crystal & space group & functional & result \\
\hline
NaThRuH$_{6}$ & F$\bar{4}$3m & DFT-r2SCAN & ω$_{log}$ (r2SCAN) 22.5 meV; clean-limit London penetration depth (r2SCAN) 102 nm; r2SCAN superconducting coherence length in the clean limit 598 nm; twice the first moment of the Eliashberg function α²F(ω) in r2SCAN 2212 meV² \\
C15 LaRh$_{2}$ & Fd$\bar{3}$m & DFT-r2SCAN & ω$_{log}$ (r2SCAN) 11.9 meV; λ⟨ω²⟩ 61 meV² \\
Re$_{2}$TcSi$_{2}$ & I4/mmm & DFT-r2SCAN & ω$_{log}$ (r2SCAN) 20.6 meV; intrinsic London penetration depth 40 nm; r2SCAN superconducting coherence length in the clean limit 3384 nm; twice the first moment of the Eliashberg function α²F(ω) in r2SCAN 230 meV² \\
Mg$_{2}$IrH$_{4}$ & C2/m & DFT-r2SCAN & ω$_{log}$ (r2SCAN) 26.6 meV; clean-limit London penetration depth (r2SCAN) 63 nm; r2SCAN superconducting coherence length in the clean limit 151 nm; relative width of the superconducting gap distribution on the Fermi surface (r2SCAN functional) 88 %; twice the first moment of the Eliashberg function α²F(ω) in r2SCAN 1284 meV² \\
LiYRh4 & F-43m & DFT-r2SCAN & ω$_{log}$ (r2SCAN) 11.1 meV; clean-limit London penetration depth (r2SCAN) 67 nm; r2SCAN superconducting coherence length in the clean limit 8 nm; relative width of the superconducting gap distribution on the Fermi surface (r2SCAN functional) 17 %; twice the first moment of the Eliashberg function α²F(ω) in r2SCAN 293 meV² \\
Ba3Au2 & P4/mbm & DFT-r2SCAN & ω$_{log}$ (r2SCAN) 5.0 meV; λ⟨ω²⟩ 13 meV² \\
KNb$_{4}$O$_{6}$ & P4/mmm & DFT-r2SCAN & ω$_{log}$ (r2SCAN) 23.5 meV; clean-limit London penetration depth (r2SCAN) 72 nm; r2SCAN superconducting coherence length in the clean limit 103 nm; relative width of the superconducting gap distribution on the Fermi surface (r2SCAN functional) 132 %; λ⟨ω²⟩ 576 meV² \\
ZrTi$_{2}$Tc$_{2}$ & I4/mmm & DFT-r2SCAN & ω$_{log}$ (r2SCAN) 20.3 meV; clean-limit London penetration depth (r2SCAN) 54 nm; r2SCAN superconducting coherence length in the clean limit 157 nm; relative width of the superconducting gap distribution on the Fermi surface (r2SCAN functional) 90 %; twice the first moment of the Eliashberg function α²F(ω) in r2SCAN 273 meV²; depairing critical current density in the clean limit 22 MA/cm² \\
Th$_{2}$Pb & I4/mcm & DFT-r2SCAN & ω$_{log}$ (r2SCAN) 8.7 meV; λ⟨ω²⟩ 28 meV² \\
Y$_{5}$GaAl$_{2}$Si$_{7}$ & P$\bar{6}$m2 & DFT-r2SCAN & ω$_{log}$ (r2SCAN) 16.7 meV; clean-limit London penetration depth (r2SCAN) 61 nm; r2SCAN superconducting coherence length in the clean limit 97 nm; relative width of the superconducting gap distribution on the Fermi surface (r2SCAN functional) 77 %; twice the first moment of the Eliashberg function α²F(ω) in r2SCAN 417 meV² \\
Pt$_{7}$Ga & Fm$\bar{3}$m & DFT-r2SCAN & ω$_{log}$ (r2SCAN) 8.6 meV; clean-limit London penetration depth (r2SCAN) 47 nm; r2SCAN superconducting coherence length in the clean limit 205 nm; relative width of the superconducting gap distribution on the Fermi surface (r2SCAN functional) 72 %; twice the first moment of the Eliashberg function α²F(ω) in r2SCAN 75 meV²; thermodynamic critical field H$_{c}$ at 0 K 27 mT \\
Pd2AgCd & I4/mmm & DFT-r2SCAN & ω$_{log}$ (r2SCAN) 11.5 meV; λ⟨ω²⟩ 19 meV² \\
ThBiSb & P4/nmm & DFT-r2SCAN & ω$_{log}$ (r2SCAN) 9.8 meV; twice the first moment of the Eliashberg function α²F(ω) in r2SCAN 34 meV² \\
ThRh$_{2}$Ge$_{2}$ & P4/nmm & DFT-r2SCAN & ω$_{log}$ (r2SCAN) 11.7 meV; clean-limit London penetration depth (r2SCAN) 71 nm; r2SCAN superconducting coherence length in the clean limit 91 nm; relative width of the superconducting gap distribution on the Fermi surface (r2SCAN functional) 72 %; twice the first moment of the Eliashberg function α²F(ω) in r2SCAN 156 meV² \\
ThPd$_{2}$Ge$_{2}$ & P4/nmm & DFT-r2SCAN & ω$_{log}$ (r2SCAN) 10.3 meV; clean-limit London penetration depth (r2SCAN) 55 nm; r2SCAN superconducting coherence length in the clean limit 1246 nm; twice the first moment of the Eliashberg function α²F(ω) in r2SCAN 79 meV² \\
Lu4Se3S & R-3m & DFT-r2SCAN & ω$_{log}$ (r2SCAN) 8.8 meV; clean-limit London penetration depth (r2SCAN) 60 nm; r2SCAN superconducting coherence length in the clean limit 287 nm; relative width of the superconducting gap distribution on the Fermi surface (r2SCAN functional) 65 %; twice the first moment of the Eliashberg function α²F(ω) in r2SCAN 98 meV² \\